First-principles data

We ran DFT (LDA) on an antiparallel bilayer of PtSe2 sliding from AbC AcB to AbC BaC stacking (sites lettered from the bottom, anions in capitals) (remark: the same calculation in r2SCAN+rVV10 missed its lab check) and found that its Frenkel–Kontorova soliton width for a shear wall is 2.47 nm.